DFT results

crystal	symmetry	functional	shear modulus [GPa]	Young's modulus [GPa]	experiment
FeGa₂Ge	P4₂nm	r2SCAN	69	173	-
FeGaGe	Fddd	r2SCAN	57	140	-
Lu₂VMnC₃	Cm	r2SCAN	108	258	-
ScF₃	P-31c	r2SCAN	31	69	-
LuThO₃F	R-3m	r2SCAN	81	211	-
Zr₄MnRh₃	Im-3m	r2SCAN	52	143	-
Zr6Ta2NbC2N7	P63mc	r2SCAN	174	433	-
bixbyite-type Fe₂O₃	-	r²SCAN+U	83	219	Fe2O3 (hematite, R-3c): Young's modulus = 200 GPa (approximate); Fe2O3 (trigonal, R-3c): shear modulus = 93 GPa (polycrystal, 293 K, isotropic average from single-crystal data)
Pt2GeSi	Pmn21	r2SCAN	66	176	-
ZnMnO₂	I-42d	r²SCAN+U	32	89	-
Fe₂Se₃	P-3m1	r2SCAN	25	66	-
TlBiSe₂	R-3m	r²SCAN+rVV10	23	58	-